Computed values

a rearranged form of amorphous SiO2 with F, after adsorbing 5.5 HF per nm², 1.45 nm² cell
functional: r2SCAN+rVV10
remark: a rebuilt layer, which a real surface needn't reach; one patch of a glass that a learned potential made
highest occupied level of the slab's upper half (relative to vacuum): -8.51 eV
lowest unoccupied level of the slab's upper half (relative to vacuum): -2.33 eV

formerly bare AlN(10-10) after exchanging 1.1 N per nm² for Cl at 3 Cl per N, 0.93 nm² cell
functional: r2SCAN+rVV10
highest occupied level of the slab's upper half (relative to vacuum): -7.16 eV
lowest unoccupied level of the slab's upper half (relative to vacuum): -3.42 eV

initially bare β-Si3N4(10-10), after adsorbing 4.5 HCl per nm², 1.32 nm² cell
functional: r2SCAN+rVV10
remark: a rebuilt layer, which a real surface needn't reach
highest occupied level of the slab's upper half (relative to vacuum): -6.17 eV
lowest unoccupied level of the slab's upper half (relative to vacuum): -1.49 eV

wurtzite ZnO(0001) slab prefluorinated with 5.6 bridge-site F/nm² and then modified by substituting 2 F for each of 2.8 O/nm², 1.08 nm² cell
functional: r2SCAN+rVV10
remark: a rebuilt layer, which a real surface needn't reach; the polar slab has an unscreened field
highest occupied level of the slab's upper half (relative to vacuum): -7.34 eV
lowest unoccupied level of the slab's upper half (relative to vacuum): -5.64 eV

4H-SiC(0001), with one OH on each top Si atom, 0.98 nm² cell
functional: HSE06//r2SCAN+rVV10
remark: on the hexagonally stacked one of this polytype's two terraces
highest occupied level of the slab's upper half (relative to vacuum): -6.44 eV
lowest unoccupied level of the slab's upper half (relative to vacuum): -2.91 eV

initially clean amorphous InGaZnO4 with 6.0 O atoms per nm² each replaced by 2 F, 1.16 nm² cell
functional: HSE06//r2SCAN+rVV10
remark: one patch of a glass that a learned potential made
highest occupied level of the slab's upper half (relative to vacuum): -8.62 eV
lowest unoccupied level of the slab's upper half (relative to vacuum): -5.22 eV

initially bare Si0.5Ge0.5(100), with buckled dimers (p(2×2)), after adsorbing 4.9 HF per nm², 1.23 nm² cell
functional: HSE06//r2SCAN+rVV10
remark: a rebuilt layer, which a real surface needn't reach; one random arrangement of the alloy; r2SCAN+rVV10 missed its lab check on level shifts
highest occupied level of the slab's upper half (relative to vacuum): -6.07 eV
lowest unoccupied level of the slab's upper half (relative to vacuum): -4.11 eV

a rearranged form of amorphous Al2O3 with F, after adsorbing 5.4 HF per nm², 1.11 nm² cell
functional: HSE06//r2SCAN+rVV10
remark: a rebuilt layer, which a real surface needn't reach; one patch of a glass that a learned potential made
highest occupied level of the slab's upper half (relative to vacuum): -8.99 eV
lowest unoccupied level of the slab's upper half (relative to vacuum): -2.22 eV

hydroxylated β-Ga2O3(010), with 5.8 terminal OH and 5.8 bridging OH per nm², after replacing 2.9 OH per nm² by Br, 1.37 nm² cell
functional: r2SCAN+rVV10
highest occupied level of the slab's upper half (relative to vacuum): -7.43 eV
lowest unoccupied level of the slab's upper half (relative to vacuum): -4.30 eV

hydroxylated bixbyite In2O3(111) (3.4 bridging OH/nm²) after adsorption of 3.4 HF/nm², 1.78 nm² cell
functional: HSE06//r2SCAN+rVV10
remark: a rebuilt layer, which a real surface needn't reach
highest occupied level of the slab's upper half (relative to vacuum): -8.12 eV
lowest unoccupied level of the slab's upper half (relative to vacuum): -5.18 eV

initially bare amorphous HfO2 surface at an adsorbed HCl coverage of 0.8 nm⁻², 1.20 nm² cell
functional: HSE06//r2SCAN+rVV10
remark: one patch of a glass that a learned potential made
highest occupied level of the slab's upper half (relative to vacuum): -7.84 eV
lowest unoccupied level of the slab's upper half (relative to vacuum): -2.37 eV

Si(100)-(2×1), with one H on each dimer atom, after adsorbing 1.7 HF per nm², 1.18 nm² cell
functional: r2SCAN+rVV10
remark: a rebuilt layer, which a real surface needn't reach; this method missed its lab check on level shifts
highest occupied level of the slab's upper half (relative to vacuum): -5.42 eV
lowest unoccupied level of the slab's upper half (relative to vacuum): -3.95 eV

rearranged form of fluorinated rutile TiO2(110), with terminal F and bridging F, after replacing 1.7 O per nm² by 2 F each, 1.15 nm² cell
functional: r2SCAN+rVV10
remark: a rebuilt layer, which a real surface needn't reach; sensitive to the slab's thickness
highest occupied level of the slab's upper half (relative to vacuum): -9.20 eV
lowest unoccupied level of the slab's upper half (relative to vacuum): -6.22 eV

initially bare monoclinic ZrO2(-111), after replacing 6.8 O per nm² by S, 1.33 nm² cell
functional: r2SCAN+rVV10
highest occupied level of the slab's upper half (relative to vacuum): -6.95 eV
lowest unoccupied level of the slab's upper half (relative to vacuum): -4.54 eV

hydroxylated rutile SnO2(110), with 4.7 terminal OH and 4.7 bridging OH per nm², after adsorbing 6.2 HCl per nm², 1.29 nm² cell
functional: HSE06//r2SCAN+rVV10
remark: sensitive to the slab's thickness
highest occupied level of the slab's upper half (relative to vacuum): -8.43 eV
lowest unoccupied level of the slab's upper half (relative to vacuum): -6.17 eV

Ge(100) slab with HBr uptake of 1.6 molecules per square nanometre, built from the bare p(2×2) surface with buckled dimers, 1.28 nm² cell
functional: HSE06//r2SCAN+rVV10
remark: r2SCAN+rVV10 missed its lab check on level shifts
highest occupied level of the slab's upper half (relative to vacuum): -5.61 eV
lowest unoccupied level of the slab's upper half (relative to vacuum): -4.51 eV